Calculated properties

Within DFT (PBEsol), a (11-20)-oriented slab of Y2PtTe (~12 Å thick, indexed on the ordered crystal's axes) (remark: doubtful: the average over energy may be far from the value at the Fermi level itself, and can even change the other way) is found to have a density of states within about 0.2 eV of the Fermi energy of 0.403 states/eV per atom.
Within HSE03, IrRh4Al5 [P4/mmm] is found to have a density of states within about 0.2 eV of the Fermi energy of 0.173 states/eV per atom.
Within DFT (PBEsol), the BaCoNiP2 (100) surface [I-4m2, No. 119] (t_film = 7.6 Å) is found to have a density of states within about 0.2 eV of the Fermi energy of 0.616 states/eV per atom.
MnIr2Co [I-4m2, No. 119] was studied in DFT (LDA), where its density of states within about 0.2 eV of the Fermi energy equals 1.087 states/eV per atom, its avg. Fermi velocity vF equals 3.284 10⁵ m/s, its spin polarisation near the Fermi level equals 21.88 % and its highest spin magnetic moment among all atomic sites equals 2.157 μ_B.
the Y2Ni3 (110) surface [Cmce, No. 64] (t_film = 8.8 Å) was studied in DFT (PBEsol), where its density of states within about 0.2 eV of the Fermi energy equals 0.819 states/eV per atom.
Within DFT (LDA), the ScAg8Zn2 (110) surface [C2/m, No. 12] (t_film = 11.9 Å) is found to have a density of states within about 0.2 eV of the Fermi energy of 0.423 states/eV per atom.
The (0001) surface of Mg2In7 [P-31m] (7.3 Å film) was studied in DFT (PBEsol) (remark: doubtful: the k-mesh, or the interpolation on it, may be too coarse), where its density of states within about 0.2 eV of the Fermi energy equals 0.513 states/eV per atom.
The (100) surface of Pd4AgSn [C2/m] (8.4 Å film) was studied in hybrid DFT (HSE06), where its density of states within about 0.2 eV of the Fermi energy equals 0.298 states/eV per atom.
Cr3Mn4 [I4/mmm, No. 139] was studied in HSEsol, where its density of states within about 0.2 eV of the Fermi energy equals 0.694 states/eV per atom.
Within N12, the (010) surface of W2Si [Fddd] (6.3 Å film) is found to have a density of states within about 0.2 eV of the Fermi energy of 0.798 states/eV per atom.
Within DFT (r2SCAN), YPdNiIn [F-43m, No. 216] is found to have a density of states within about 0.2 eV of the Fermi energy of 0.565 states/eV per atom and an avg. Fermi velocity vF of 5.809 10⁵ m/s.
the Y6PSe3S2 (010) surface [C2/m, No. 12] (t_film = 11.8 Å) was studied in DFT (r2SCAN), where its density of states within about 0.2 eV of the Fermi energy equals 0.410 states/eV per atom.
the Co3Ni2Ag (11-20) surface [P-6m2, No. 187] (t_film = 5.1 Å) was studied in DFT (PBEsol), where its density of states within about 0.2 eV of the Fermi energy equals 1.189 states/eV per atom, its spin polarisation near the Fermi level equals -70.90 % and its highest spin magnetic moment among all atomic sites equals 1.905 μ_B.
The (110) surface of TiNbV [P4/nmm] (8.9 Å film) was studied in DFT (LDA), where its density of states within about 0.2 eV of the Fermi energy equals 1.514 states/eV per atom.
the Ti13Ni2 (010) surface [P-1, No. 2] (t_film = 12.8 Å) was studied in DFT (r2SCAN), where its density of states within about 0.2 eV of the Fermi energy equals 1.143 states/eV per atom.
Within EV93, the AlSn4 (001) surface [Ccce, No. 68] (t_film = 9.9 Å) is found to have a density of states within about 0.2 eV of the Fermi energy of 0.446 states/eV per atom.
A (001)-oriented slab of CmAs (thickness ca. 12 Å, Cm → Y substitution at the outermost Cm positions) was studied in TM, where its density of states within about 0.2 eV of the Fermi energy equals 0.094 states/eV per atom, its spin polarisation near the Fermi level equals 55.15 % and its highest spin magnetic moment among all atomic sites equals 6.702 μ_B.
Within DFT (r2SCAN), NbTi2C3 [P-3m1, No. 164] is found to have a density of states within about 0.2 eV of the Fermi energy of 0.261 states/eV per atom.
the BaZnSn2 (001) surface [Cmcm, No. 63] (t_film = 4.7 Å) was studied in r2SCAN+SOC, where its density of states within about 0.2 eV of the Fermi energy equals 0.394 states/eV per atom.
A (001)-oriented slab of ZrIn2 (about 14 Å thick, with tin in place of the outermost indium) was studied in hybrid DFT (HSE06), where its density of states within about 0.2 eV of the Fermi energy equals 0.397 states/eV per atom.
SrMg2PtGe [I4mm] was studied in optB86b-vdW, where its density of states within about 0.2 eV of the Fermi energy equals 0.444 states/eV per atom.
the YNi4GaAl2 (11-20) surface [R-3m, No. 166] (t_film = 4.0 Å) was studied in HISS, where its density of states within about 0.2 eV of the Fermi energy equals 0.540 states/eV per atom.
Within DFT (r2SCAN), the Nb5Al3 (101) surface [I4/mcm, No. 140] (t_film = 4.5 Å) is found to have a density of states within about 0.2 eV of the Fermi energy of 0.664 states/eV per atom.
Within DFT (r2SCAN), the TiNb2B2 (100) surface [P4/mbm, No. 127] (t_film = 12.2 Å) is found to have a density of states within about 0.2 eV of the Fermi energy of 0.766 states/eV per atom.
Within DFT (r2SCAN), a (100) film of CuNiO2 (about 7 Å thick (on the ordered crystal's own axes), with Li for the outermost Cu) (remark: doubtful) is found to have a density of states within about 0.2 eV of the Fermi energy of 0.287 states/eV per atom, a spin polarisation near the Fermi level of -97.51 % and a highest spin magnetic moment among all atomic sites of 0.998 μ_B.
the WNi2 (10-10) surface [P6/mmm, No. 191] (t_film = 3.5 Å) was studied in PBEsol+SOC, where its density of states within about 0.2 eV of the Fermi energy equals 1.351 states/eV per atom, its highest spin magnetic moment among all atomic sites equals 0.580 μ_B and its maximum absolute site-resolved orbital moment m_orb equals 0.050 μ_B.
Within DFT (r2SCAN), Mg4YCu2 [R-3m] is found to have a density of states within about 0.2 eV of the Fermi energy of 0.323 states/eV per atom.
the ScZrN2 (110) surface [P4/mmm, No. 123] (t_film = 11.3 Å) was studied in r2SCAN+SOC, where its density of states within about 0.2 eV of the Fermi energy equals 0.276 states/eV per atom.
the Pt2ZnSi2 (110) surface [C2/m, No. 12] (t_film = 12.4 Å) was studied in optB88-vdW, where its density of states within about 0.2 eV of the Fermi energy equals 0.255 states/eV per atom.
Within TASK, the RbO2 (010) surface [C2/c, No. 15] (t_film = 9.0 Å) is found to have a density of states within about 0.2 eV of the Fermi energy of 1.850 states/eV per atom.
Within HISS, the CaPdNiP2 (100) surface [I-4m2, No. 119] (t_film = 8.0 Å) is found to have a density of states within about 0.2 eV of the Fermi energy of 0.285 states/eV per atom.
The (100) surface of PdAg3 [Pmmn] (9.3 Å film) was studied in hybrid DFT (HSE06), where its density of states within about 0.2 eV of the Fermi energy equals 0.240 states/eV per atom.